compound & space group & system & functional & remark & total magnetic moment per cell [μB] & largest on-site spin moment [μB] \\
\hline
InCuHfSe$_{3}$ & Cmcm, No. 63 & Cu$_{Hf}^{0}$ defect, 36 atoms/cell & vdW-DF2 & doubtful & 0.371 & 0.075 \\
HfTiGe$_{2}$O$_{8}$ & Cm, No. 8 & V$_{Ge}^{0}$ defect (site 1 of 2), 36 atoms/cell & GGA-PBEsol & - & 4 & 1.031 \\
MgO2 & Pa-3 & B substituting for O, 3.12% B & r2SCAN meta-GGA & - & 1 & 0.141 \\
BiSb5Se3Te6 & P3m1 & neutral Bi-on-Se antisite (next to 6 Sb), 45-atom cell & MS-B86bl & doubtful: the moment doesn't fit the electron count, so bands are partly filled on this k-mesh & 0.540 & 0.056 \\
alumina (Al$_{2}$O$_{3}$) & P6$_{3}$/mmc, No. 194 & V$_{Al}^{0}$ defect (6-fold site), 40 atoms/cell & r2SCAN+D3(BJ) & - & 3 & 0.455 \\
zirconium germanate (ZrGeO$_{4}$) & C2/c, No. 15 & In$_{Ge}$ defect, sublattice concentration 1/4 & LAK & - & 1 & 0.121 \\
Ag$_{3}$PSe$_{4}$ & Pmn2$_{1}$, No. 31 & Sb$_{Se}$ defect (site 1 of 3), sublattice concentration 1/16 & GGA-PBEsol & doubtful: the moment doesn't fit the electron count, so bands are partly filled on this k-mesh & 0.778 & 0.163 \\
Li2TlI3 & P-4m2 & neutral Tl vacancy, 48-atom cell & r2SCAN+rVV10 & - & 1 & 0.052 \\
LuFe$_{4}$B & P6/mmm, No. 191 & P$_{B}$ defect, sublattice concentration 1/6 & HSE06 hybrid DFT & - & 55.43 & 2.952 \\
kyanite (Al$_{2}$SiO$_{5}$) & P$\bar{1}$, No. 2 & Cu$_{Si}$ defect (site 2 of 2), sublattice concentration 1/8 & GGA-PBEsol & doubtful: the cell isn't fully relaxed & 3 & 1.009 \\
Cu$_{2}$FeSiSe$_{4}$ & Fmm2, No. 42 & Al$_{Si}$ defect, sublattice concentration 1/4 & r2SCAN meta-GGA & doubtful & 0.174 & 3.437 \\
Na$_{2}$PdSe$_{2}$ & Cmc2$_{1}$, No. 36 & Cl$_{Se}$ defect (site 2 of 2), 12.5% Cl substitution & DFT-LDA & doubtful & 0.301 & 0.073 \\
Zr$_{3}$S$_{4}$Se$_{2}$ & P$\bar{3}$m1, No. 164 & V$_{Zr}^{0}$ defect (next to 6 S), 36 atoms/cell & DFT-LDA & doubtful: the moment doesn't fit the electron count, so bands are partly filled on this k-mesh & 0.882 & 0.092 \\
In$_{2}$B$_{3}$N$_{5}$ & Cm, No. 8 & V$_{N}^{0}$ defect (site 5 of 5), 30 atoms/cell & DFT-LDA & - & 0.969 & 0.377 \\
BaPt & P6$_{3}$/mmc, No. 194 & Al$_{Pt}$ defect, 6.25% Al substitution & r2SCAN meta-GGA & doubtful & 0.003 & 0.000 \\
Na$_{2}$AgTlF$_{6}$ & R3, No. 146 & Tl$_{i}^{0}$ defect, 30 atoms/cell & AM05 & doubtful & 0.117 & 0.048 \\